Simulation summary

compound, symmetry, system, functional, remark, result, expt.
PbF4, No. 139, "2D form, 3 monolayers", r²SCAN+D3(BJ), -, average nearest-neighbor distance ⟨dNN⟩ 2.044 Å; thickness d from the bottommost to the topmost atom 11.76 Å; mean layer spacing 3.928 Å, -
BiSbSe2Te, No. 160, -, PBE+D3, -, conduction-band effective mass 0.12 m_0, -
PtNiGeSi, No. 26, -, DFT (PBEsol), -, electronic density of states near the Fermi level (within about 0.2 eV) 0.255 states/eV per atom, -
Nb2CSb MAX phase, P63/mmc, "(11-20) surface, 5.0 Å film", DFT (PBEsol), -, electronic density of states near the Fermi level (within about 0.2 eV) 0.693 states/eV per atom, -
BeGeAs2, R3m, "(11-20) surface, 9.7 Å film", PET-MAD-S 1.6 (machine-learned potential), -, E_surf 0.86 J/m^2, -
AgSn2, Fm-3m, -, DFT (r2SCAN), -, unit-cell parameter a 6.739 Å, -
(110)-oriented Tl2WCl6 surface, No. 225, 10.7 Å slab, DFT (PBEsol), -, work function 4.55 eV, -
CaSc2CO2, No. 139, -, DFT (PBE), doubtful, orientationally averaged effective hole mass (harmonic average) 0.421 m_0, -
TiSiN2O, Cc, -, rVV10+U, doubtful, orientationally averaged effective hole mass (harmonic average) 2.625 m_0, -
Bi2BrICl4, -, sheet, HSE06@PBE, doubtful, ionization potential 7.81 eV, -
orthorhombic CaCl2, Pnnm, "(010) surface, 9.7 Å film", DFT (PBEsol), -, theoretical min. direct gap 5.273 eV, "bulk CaCl2 (Pnnm): band gap = 10.5 eV (single crystal, XPS and quantum yield)"
Si2CGe, No. 156, "neutral H at an interstitial site, 32-site supercell, all Δμ = 0 relative to the elemental phases", SCAN, doubtful: it includes the strain energy of another functional's geometry, E_f 0.93 eV, -
InS, No. 194, "Cd atom occupying an In lattice site, 1/16 substitution", DFT (LDA), "doubtful: the moment doesn't fit the electron count, so bands are partly filled on this k-mesh", net μ_spin per cell 0.554 μ_B; highest spin magnetic moment among all atomic sites 0.051 μ_B, -
Si4Ge3C, No. 160, "Co atom occupying a Si lattice site (site 2 of 2), doped at 1 in 16, biaxially strained by +3% in the (111) plane", MACE-MPA-0 (machine-learned potential), -, substitution energy E_sub 0.70 eV, -
gamma-TiAl, P4/mmm, "(101) surface, 13.9 Å film", DFT (PBE), -, average nearest-neighbor distance ⟨dNN⟩ 2.787 Å; geometric slab thickness excluding atomic radii 11.72 Å; shortest interatomic distance 2.753 Å, -
(110)-oriented ordered Ta0.25Nb0.75 surface, No. 225, 7.0 Å slab, WC, -, electronic density of states near the Fermi level (within about 0.2 eV) 1.391 states/eV per atom, -